Compound, Space group, System, Theory, Remark, Result
bare Ru(0001), -, "Si atom (bonded to 2 Cl, and to 3 Ru of the surface) of intact adsorbed SiCl2, coverage 0.99 per nm²", PBEsol ΔSCF on r2SCAN+rVV10 geometries, "its lab check passed, but had no case like this; at best metastable, as a reacted form is lower", "binding energy of the Si 2p3/2 photoemission line (zero at the Fermi level, calibrated using one measured line) 100.16 eV"
α-cristobalite SiO2(101) with 4.9 single silanols per nm², -, "Si atom (in C4H11NSi; bonded to N and 2 C, and to O of the surface) of the adsorbed product of the step O-SiMe2(NMe2)* + H → O-SiMe(NMe2)(CH2)* + H2 (earlier: SiMe2(NMe2)2 binds at O-H and loses NMe2 as HNMe2), coverage 0.61 per nm²", r2SCAN on r2SCAN+rVV10 geometries, the product may have lower forms, "ground-state partial charge on Si from Bader analysis 2.98 e; final-state Bader charge of Si, including the core-hole charge 2.59 e; increase in the adsorbate's Bader electron population with the core hole (an overestimate of the charge transfer) 0.21"
2H-aluminium nitride, -, "Ca replacing Al (Ca(Al)), charge -1, defect conc. 1E20 cm-3, w/o free-carrier scattering", HSE06 (partly with r2SCAN force constants) + T-matrix and Boltzmann transport, the same calculation in r2SCAN missed its lab check on dopants that give free carriers, "average phonon-defect relaxation rate 1/τ at 2 THz, mass mismatch only 0.029 ns⁻¹; average phonon-defect relaxation rate 1/τ at 3 THz, mass mismatch only 0.16 ns⁻¹; average phonon-defect relaxation rate 1/τ at 4 THz, mass mismatch only 0.60 ns⁻¹; average phonon-defect relaxation rate 1/τ at 6 THz, mass mismatch only 6.0 ns⁻¹; average phonon-defect relaxation rate 1/τ at 8 THz, mass mismatch only 22 ns⁻¹; average phonon-defect relaxation rate 1/τ at 12 THz, mass mismatch only 19 ns⁻¹"
adsorbed CH3CHCHC on the silicon-terminated (210) surface of HfSi (indexed with b < c < a), -, -, rev-vdW-DF2, -, shortest C–Si bond length between adsorbate and surface 1.89 Å; shortest C–Hf bond length between adsorbate and surface 2.20 Å; longest carbon-carbon bond length in the adsorbate 1.50 Å; intra-adsorbate C–H bond length 1.10 Å
detachment of a ligand from Mo(acac)3* to form Mo(acac)2* and acac* on the (110) facet of molybdenum, -, acac: acetylacetonate, RPBE//rev-vdW-DF2, this method puts whole depositions too far uphill, reaction energy with each species adsorbed separately -0.50 eV
interstitial O in amorphous In-Zn oxide (In:Zn = 1:1), -, -, DD-PBE0, "a learned potential made the glass; not checked against measurements, and a related check on crystals missed", standard deviation of the (0/-2) charge transition level over sites 0.13 eV; standard deviation of ε(0/-2) − E_VBM across sites 0.14 eV
cubic diindium trioxide, -, "Ti–O defect pair (Ti(In)–O(i)), defect charge 0, S = 1/2, In position (6 × O, d_avg = 2.19 Å), ~C1 point symmetry", DD-PBE0 on HSE06 geometries, this charge is never the stable one, N↑ − N↓ summed over all In atoms -0.01 electrons; N↑ − N↓ summed over all O atoms 1.05 electrons; N↑ − N↓ summed over all Ti atoms -0.04 electrons
N_O defect in amorphous InGaZnO4, -, "nearest neighbors of the original O atom: Ga (1.85 Å), Zn (2.05 Å), In (2.16 Å), In (2.55 Å)", HISS, "a learned potential made the glass; not checked against measurements, and a related check on crystals missed; one site in one model", Ec − ε(-1/+1) 1.25 eV; ε(-1/+1) − Ev 2.02 eV
one Ga atom on free-standing pristine monolayer 1H-TaS2, -, -, rev-vdW-DF2, not checked against measurements, out-of-plane migration barrier through the layer from the landing site 4.68 eV
amorphous oxide with a metal composition of In:Ga:Zn = 3:1:2, -, "In atom (bonded to 6 O; to 5 O without the defect; 3.86 Å from the defect) at interstitial H (charge +1; as a hydroxyl; nearest metals Zn at 2.3 Å, Zn at 2.3 Å, Zn at 2.5 Å, In at 2.6 Å and In at 2.7 Å)", LAK on r2SCAN geometries, "such values missed their lab check, which had only other elements; a learned potential made the glass; the sign means little, as η is near 1", ¹¹⁵In quadrupolar coupling constant C_Q 122 MHz
cobalt monosilicide, P2_13, "C interstitial (C(i)), minimum-energy position, for CH4 decomposing to dissolved C and free H2", r2SCAN+rVV10 on rescaled r2SCAN geometries, not checked against measurements, heat of solution without zero-point correction 5.68 eV; energy of dissolution (r2SCAN ZPVE included) 5.15 eV
polar orthorhombic (Pca21) ZrO2 with Y on 6.25% of the cation sites and compensating vacancies on 1.56% of the O sites, -, "clamped to the polar phase's (111) plane at +2% biaxial strain, in its own lowest orientation, one quasi-random Zr30Y2O63 cell", r2SCAN+rVV10, not checked against measurements, "energy difference from the polar Pca2_1 film, E − E_film(Pca2_1) 0.0 meV per formula unit"
Ca-Hf co-doped wurtzite AlN with 8.33% Ca and 8.33% Hf on the cation sites, -, "(0001) film, εxx = εyy = -2%, single SQS cell (Al40Ca4Hf4N48)", r2SCAN+rVV10, -, effective coordination number of N 3.7; average first-shell bond length of N 1.900 Å
amorphous HfO2 film surface with an areal OH density of 6.7/nm², -, "reaction O-H* + MoCl5 → O-MoCl4* + HCl, lateral cell area 1.19 nm², under 10 Pa of gas", transition-state theory on ωB97M-V//r2SCAN+rVV10, r2SCAN+rVV10 missed its lab check on sticking probabilities; one patch of a glass that a learned potential made; other bonds change too; the saddle may be that of another motion; with estimated vibrations, log10 of the reverse rate constant in s⁻¹ at 250 °C 11.1
β-Si3N4(0001) with 6.0 NH2 and 6.0 NH per nm², -, "etch step (*N)Si(OH)3 + HCOOH(g) → *NH + Si(OCHO)(OH)3(g) (HCOOH breaking the last Si-N back bond; once the site has reacted with 2 H2O), 1.50 nm² cell", r2SCAN+rVV10, -, "r(N–H) for the newly formed bond, product 1.01 Å"
aqueous cleavage of the Si-O bond of SiF3-OSO2OH (a cluster model of SiO2 in sulfuric acid) by water, -, "associative mechanism, in pure water, 3 extra water molecules treated explicitly", PBE0-D3(BJ)/SMD//B3LYP-D4, this method missed its lab check, "ΔG of the reactant complex vs. separated reactants (25 °C) -59.1 kJ mol⁻¹; ΔG_TS1 relative to the sum of the isolated reactants (Si–O bond making, T = 25 °C) -47.6 kJ mol⁻¹; Gibbs free energy of the first intermediate (adduct) relative to the separated reactants at 25 °C -59.9 kJ mol⁻¹; ΔG of TS2 vs. separated reactants (H transfer, 25 °C) -48.7 kJ mol⁻¹; free energy of intermediate 2 (an adduct) with respect to the isolated reactants at 25 °C -74.8 kJ mol⁻¹; Gibbs free energy change from the isolated reactants to transition state 3 (silicon–oxygen bond scission) at 25 °C -57.8 kJ mol⁻¹"
"otherwise clean 2×1 surface of fully strained Si0.5Ge0.5(001) on Si, in-plane strain −2.0%", -, "reaction Si2H5* → SiH(SiH3)* + H* (decomposition of an adsorbed fragment; the group's H moves to a surface Si atom that is three or more bonds from its site, and its Si atom bonds to a surface Si atom that is bonded to its site) at the two atoms of one dimer (Si-Si2H5 and Si-H), periodic surface cell, 2.36 nm²", r2SCAN+rVV10, one random arrangement of the alloy, ΔZPE of reaction -0.01 eV
a-In-Zn-O (cation ratio In:Zn = 1:2), -, "O atom (bonded to 1 In and 3 Zn; to 1 In and 2 Zn without the defect; 3.61 Å from the defect) at an O vacancy holding two H (charge 0; as two H on metals; the missing O was bonded to 4 In; nearest metals In at 2.3 Å, In at 2.6 Å, In at 2.6 Å, In at 2.8 Å and Zn at 3.0 Å)", r2SCAN, such values missed their lab check; a learned potential made the glass, oxygen-17 quadrupolar coupling C_Q -1.29 MHz; quadrupolar asymmetry 0.79
Si on In's site with added H near the interface of amorphous Al2O3 on amorphous In3GaZn2O8, -, 2.3 Å into the amorphous In3GaZn2O8 from interface 1, HSE06, one site in one model; includes a wider rearrangement of the stack; not checked against measurements, "energy gain on capture of a free H atom (positive if bound), Fermi level at the a-In3GaZn2O8 valence band maximum 5.39 eV; E_bind of H (isolated-atom reference, positive = stable against loss of the atom), EF at mid-gap of amorphous In3GaZn2O8 4.25 eV; H binding energy with EF at the conduction band edge of a-In3GaZn2O8 (free-atom reference, positive = bound) 3.12 eV"
gas-phase reaction Al(C2H5)F2 → Al(CH2)F2 + CH3, -, -, a collision-limit estimate on r2SCAN-D4//PBE0-D3(BJ) with Lindemann falloff, not checked against measurements, upper-limit log10 k (k in s⁻¹) at 300 °C with 100 Pa of N2 as bath gas -10.2
Si-Si scission by NH2O⁻(aq) (Si model cluster: SiH(SiH3)2-SiH3), -, "extra explicit waters: 3, etchant: 1 M, mechanism: associative", LC-ωPBE-D3(BJ)/SMD//B3LYP-D4, "this method missed its lab check; no saddle was found, so a constrained structure stands in for it", Gibbs free energy of TS2 (Si–Si bond cleavage) relative to the separated reactants at 25 °C 75.2 kJ mol⁻¹
dititanium nitride, P4_2/mnm, "bound O–vacancy pair, with the vacancy on the N site,, O adjacent to 6 Ti", r2SCAN+rVV10 on rescaled r2SCAN geometries, not checked against measurements, "Eb of interstitial O to the vacancy (no ZPE, Eb > 0 for attraction) 1.70 eV; zero-point-corrected vacancy binding energy E_bind of interstitial O (ZPE from r2SCAN, positive when binding is favorable) 1.69 eV"
CoCl2(10-14) surface, -, "reaction Co(acac)* + Cl* + Hacac(g) → Co(acac)2* + HCl(g) at a top Co atom (originally bonded to 5 Cl), 1.49 nm^2 surface supercell", rev-vdW-DF2//r2SCAN+rVV10, not checked against measurements; its electronic state is in doubt, reaction energy ΔE for taking up the ligand 0.20 eV
amorphous Al2O3 with 7.2 OH per nm², -, "reaction O-H* + MoF6 → O-MoF5* + HF at a full inhibitor layer of acetic acid (bound by AcOH + OH* → C2H3O2* + H2O; 5.4 per nm²), 1.11 nm² cell", r2SCAN+rVV10, not checked against measurements; one patch of a glass that a learned potential made; the reference layer relaxed to a lower form; the slab has a lower form, energy of the separated products relative to the separated reactants 2.08 eV
the reaction SiH3Cl* → SiH2Cl* + H* on Si-terminated tetragonal WSi2(112), -, -, optB88-vdW//rev-vdW-DF2, not checked against measurements, reaction energy with each species adsorbed separately -1.16 eV
gaseous AuCl(C2H4), -, name: chloro(ethylene)gold, CCSD(T)//ωB97X-D3(BJ), not checked against measurements, vertical ionization energy 9.78 eV; adiabatic ionisation potential (AIP) 9.74 eV; E(neutral) − E(anion) with both at the neutral equilibrium geometry 0.05 eV; adiabatic electron affinity (AEA) 0.82 eV; vertical detachment energy of the anion 2.18 eV
"free-standing Hf0.5Zr0.5O2 slab (parent phase: monoclinic P21/c, orientation: (-101), cation layers: 12)", -, "alternating Hf/Zr atomic layers, clean surfaces", one-shot HSE06 on r2SCAN+rVV10 orbitals and geometries, not checked against measurements, surface energy per unit area (mean of both faces) 1.4 J/m²; relative energy ΔE referenced to monoclinic P21/c bulk 255.3 meV per cation
clean W(110), -, "HCOOH adsorbed, simulation cell cross-section 1.13 nm²", r2SCAN+rVV10, -, shortest distance from the molecule's C to the surface's W 2.19 Å; shortest distance from the molecule's O to the surface's W 2.11 Å; maximum adsorption-induced C–O bond stretching in the molecule 20 %; Bader charge of the adsorbate -1.08 e
an isolated pair of neutral Ar and Cd atoms, -, "lowest electronic state found, the interaction energy over the bare nuclei's repulsion", scalar-relativistic r2SCAN, not checked against measurements, screening function φ(1.3 Å) 0.00439; screening function φ(1.4 Å) 0.00327; screening function φ(1.5 Å) 0.00244; screening function φ(1.6 Å) 0.00182; screening function φ(1.8 Å) 0.00103; screening function φ(2 Å) 0.000591
rebonded SB steps on clean Si(001)-(2×1), -, "reaction GeH4(g) → GeH3* + H* (dissociative adsorption) at two neighbouring rebonded atoms at a step's foot (bare Si and bare Si), periodic surface cell, 4.73 nm²", rev-vdW-DF2//r2SCAN+rVV10, "not checked against measurements; other bonds change too; the steps were kept buckled, though a level form with spins is lower in some methods", E_ads before reaction (negative = bound) -0.50 eV
GeSi3, P-4m2, "Pd on Ge's site, an ordered alloy", HSE06, less sure for a partly filled d or f shell; this method missed its lab check, ε(0/+1) − Ev 0.13 eV; Ec − ε(0/+1) 0.79 eV
TlBi2, P6/mmm, geometry optimized at the r²SCAN level, r2SCAN + SOC + Boltzmann transport with a constant relaxation time, "the same calculation in r2SCAN missed its lab check on Hall coefficients for a constant mean free path; without dispersion, so weakly bound layers or chains may lie too far apart; the lattice has imaginary phonons at 295 K in one or more functionals; a component's sign depends on the scattering that is assumed", "ordinary Hall effect (OHE) coefficient in a weak a-axis magnetic field at 295 K (negative for electrons) -0.028 ×10⁻¹⁰ m³/C; ordinary Hall resistivity per unit field ρH/B at 295 K for weak B along c (negative for electron-like conduction) -3.78 ×10⁻¹⁰ m³/C; low-field ordinary Hall constant at 295 K, averaged over field directions (positive if hole-like) -1.28 ×10⁻¹⁰ m³/C"